According to HSE06+D3(BJ), WMoTa₂S₈ (#25) has a formation energy of -1.15 eV/atom.
At the DFT (LDA) level, NbTaY₂Se₈ (#5) (remark: doubtful: it includes the strain energy of another functional's geometry) shows a formation energy of -1.15 eV/atom.
According to LAK, Al₃In₂P₄Sb (#160) (remark: doubtful: it includes the strain energy of another functional's geometry) has a formation energy of -0.47 eV/atom.
According to TPSS, Al₆P₅As (#21) has a formation energy of -0.62 eV/atom.
At the N12 level, Hg₃Cd₅O₈ (#1) (remark: doubtful: it includes the strain energy of another functional's geometry) shows a formation energy of -0.69 eV/atom.
At the BLYP level, Ti₃C (#71) (remark: doubtful: it includes the strain energy of another functional's geometry) shows a formation energy of -0.49 eV/atom.
At the SOGGA level, monoclinic IrBaO₃ (#12) (remark: doubtful: it includes the strain energy of another functional's geometry) shows a formation energy of -1.66 eV/atom.
According to rVV10, a sheet of Sn₂VS₅Se (#8) (1 layer) has a formation energy of -0.46 eV/atom.
At the DFT-r2SCAN level, NbTaCN (#156) shows a formation energy of -0.86 eV/atom.
At the PET-OMat-S (machine-learned potential) level, Co₇Nb₅Ta (#160) shows a formation energy of -0.19 eV/atom.
At the optB88-vdW level, Pt₂HfMgAs₂ (#122) (remark: doubtful: it includes the strain energy of another functional's geometry) shows a formation energy of -0.76 eV/atom.
At the r²SCAN+SOC level, Mo₄VSi₃ (#140) (remark: doubtful: it includes the strain energy of another functional's geometry) shows a formation energy of -0.48 eV/atom.
At the DFT-HSE06 level, Al₂Ga₂Ca (#129) (remark: doubtful: it includes the strain energy of another functional's geometry) shows a formation energy of -0.34 eV/atom.
According to rVV10+SOC, CdSbSe₂I (#12) (remark: doubtful: it includes the strain energy of another functional's geometry) has a formation energy of -0.49 eV/atom.
At the DFT-PBEsol level, Ca2MnO4 (Pbam) shows a formation energy of -2.54 eV/atom.
According to DFT-PBEsol, CdZn₃Ba₄O₄S₄ (#8) has a formation energy of -1.78 eV/atom.
According to DFT-HSE06, Sc2Zr3N4 (P-3m1) (remark: doubtful: it includes the strain energy of another functional's geometry) has a formation energy of -1.77 eV/atom.
According to vdW-DF2, LaTaO4 (I41/a) (remark: doubtful: it includes the strain energy of another functional's geometry) has a formation energy of -3.63 eV/atom.
According to r²SCAN+SOC, ZrPtZnIn (F-43m) (remark: doubtful: it includes the strain energy of another functional's geometry) has a formation energy of -0.61 eV/atom.
According to GAM, Pb₂LiNaS₃ (#8) has a formation energy of -0.66 eV/atom.
At the DFT-HSE06 level, Ga₈Cd₂Sb₈TeS (#6) shows a formation energy of -0.32 eV/atom.
According to MS2, V3Cr3W2 (R-3m) (remark: doubtful: it includes the strain energy of another functional's geometry) has a formation energy of 0.00 eV/atom.
At the PET-OMat-S (machine-learned potential) level, YLa₃Sb₄ (#65) shows a formation energy of -1.23 eV/atom.
According to PET-OMat-S (machine-learned potential), W₂MoV₈Hf (#156) has a formation energy of -0.03 eV/atom.
At the PET-OMAD-S (machine-learned potential) level, SnPbZn₂Te₄ (#10) shows a formation energy of -0.24 eV/atom.
According to DFT-HSE06, Pt6Ge3Si (Amm2) (remark: doubtful: it includes the strain energy of another functional's geometry) has a formation energy of -0.62 eV/atom.
At the DFT-HSE06 level, Y₂CaSr₃O₆ (#8) shows a formation energy of -2.80 eV/atom.
According to SevenNet-l3i5 (machine-learned potential), SnAu₉ (#12) has a formation energy of -0.03 eV/atom.
At the DFT-PBEsol level, Rh₅Mg₂B₄ (#69) shows a formation energy of -0.43 eV/atom.
According to DFT (LDA), a sheet of Hf₂SSe₃ (#11) (1 layer) (remark: doubtful: it includes the strain energy of another functional's geometry) has a formation energy of -1.36 eV/atom.
According to SevenNet-l3i5 (machine-learned potential), Co₂RhHf₃ (#123) has a formation energy of -0.56 eV/atom.
At the r²SCAN+rVV10 level, a sheet of AuSb₂S₂ (#11) (1 layer) shows a formation energy of -0.06 eV/atom.